DFT (r2SCAN) predicts that trigonal Zn2CaSb2 (space group P-3m1, #164) (biaxially strained by -1% in the (0001) plane) has a strain component in the direction normal to (0001) of 0.627 %. DFT (PBEsol) predicts that trigonal Cd2CaP2 (space group P-3m1, #164) (biaxially strained by -1.2% in the (0001) plane) has a strain component in the direction normal to (0001) of 0.862 %.